DFT results

compound & symmetry & method & calculated min. direct gap [eV] & m_h* (harmonic average over directions) [m0] \\
\hline
HgAu₂SiTe₄ & I4̄2m, No. 121 & HISS & 0.327 & 0.081 \\